We ran RPBE on rescaled r²SCAN geometries on N$_\text{i}$ migration in hexagonal Ti$_{2}$AlC (P6$_{3}$/mmc) (remark: not checked against measurements; reaching this path from the most stable site may cost more) and found that its E$_{m}$ in the (001) plane (w/o ZPE) is 1.23 eV and its migration energy E$_{m}$ within the (001) plane including r2SCAN ZPE is 1.20 eV.